Calculated properties

We ran DFT (LDA) on MnCo (P-6m2) and found that its cell volume per atom is 10 Å³ per atom.
When GaNb2C MAX phase (#194) is calculated with DFT-r2SCAN, the phonon contribution to the basal-plane electrical resistivity at 300 K is 18.68 μΩ cm, the phonon-limited resistivity along the c axis at 300 K is 52.81 μΩ cm, the dimensionless electron–phonon coupling λ_el-ph is 0.427 and the electron mean free path (EMFP) at 300 K is 5.964 nm.
We ran rev-vdW-DF2 on VW3CN (#44) (+1.5% equibiaxial strain in (010)) and found that its density of electronic states g(E) within roughly 0.2 eV on either side of the Fermi level is 0.419 states/eV per atom.
When AlCuMg4 (#97) is calculated with N12, the heat of formation is 0.0 eV/atom.
When MgCd5S4TeSe (#6) is calculated with PET-OMAD-S (machine-learned potential), the heat of formation is -0.7 eV/atom.
We ran DFT-r2SCAN on Ga3InP3As (#38) (uniaxial strain ε = +0.5% along [001]) and found that its softest optical mode frequency at q = 0 (negative if unstable) is 61.59 1/cm.
We ran DFT-PBEsol on wurtzite-stannite Cu2MgSiSe4 (+6.75% shear deformation between [010] and [100]) and found that its strain energy E_s is 6.633 meV atom⁻¹ and its shearing stress is 1.462 GPa.
When NiAsTe (P3m1) is calculated with r2SCAN+rVV10, the cell volume per atom is 20 Å³ per atom.
When BaNiZnCl6 (P312) is calculated with DFT-r2SCAN, the softest optical mode frequency at q = 0 (negative if unstable) is 58.63 1/cm.
We ran DFT-r2SCAN on AlBP2 (Pmn21) (+1.6% uniaxial strain along [001]) and found that its maximum first-shell bond length around phosphorus is 2.092 angstrom and its avg. transverse strain ε_T is -0.198 %.
We ran HSE06+D3 on ScSBr (#12) and found that its volumetric mass density is 2.980 g/cm^3, its ⟨d_NN⟩ is 2.508 angstrom, its length of lattice vector a is 13.69 angstrom, its lattice parameter b is 4.210 angstrom, its lattice parameter c is 7.292 angstrom and its interaxial angle β in the conventional cell is 123.7 deg.
We ran HSE06+D3(BJ) on SnHf2S2Se4 (#156) (uniaxial strain ε = +2% along [11-20]) and found that its softest optical mode frequency at q = 0 (negative if unstable) is 21.98 1/cm.
We ran DFT (LDA) on InTaSe2 (#187) and found that its heat of formation is -0.7 eV/atom.
We ran optB88-vdW on MgZnO2 (P4/mmm) (+3% uniaxial strain along [110]) and found that its strain energy E_s is 5.721 meV atom⁻¹ and its uniaxial normal stress (compression negative) is 6.041 GPa.
We ran r2SCAN+SOC on MoGeSi (Cmmm) and found that its heat of formation is -0.3 eV/atom.
When CdScSe2 (R-3m) is calculated with DFT-r2SCAN (remark: without LO-TO splitting), the highest-frequency Γ mode without LO–TO splitting is 268 1/cm.
When FeRuZrSi (#216) is calculated with DFT-PBEsol, the cell volume per atom is 14 Å³ per atom.
When Al2AsSb (#156) is calculated with DFT-PBEsol, the c33 is 126.3 GPa, the c44 is 25.69 GPa, the VRH Poisson's ratio is 0.276, the Vickers hardness (empirical model) is 4.818 GPa, the longitudinal wave velocity of the polycrystalline aggregate is 5.082 km/s and the transverse elastic wave velocity in the polycrystal is 2.825 km/s.
When Al3PAs2 (P63mc) (-1% uniaxial strain along [1-100]) is calculated with DFT-r2SCAN (remark: without LO-TO splitting), the highest-frequency Γ mode without LO–TO splitting is 460 1/cm.
When Mn2SrP2 (#164) is calculated with LDA+U, the magnetic moment per atom is 0.6 μ_B/atom.
We ran DFT-HSE06 on ZnTl2MgF6 (#225) and found that its calculated band gap is 5.2 eV.
We ran DFT-PBEsol on AlMoV4 (#123) and found that its cell volume per atom is 14 Å³ per atom.
We ran DFT-r2SCAN on Zr2Ta2GeSi (#99) and found that its density of electronic states g(E) within roughly 0.2 eV on either side of the Fermi level is 0.629 states/eV per atom.
We ran SCAN on TlPS2TeSe (#1) (remark: doubtful: it includes the strain energy of another functional's geometry) and found that its heat of formation is -0.2 eV/atom.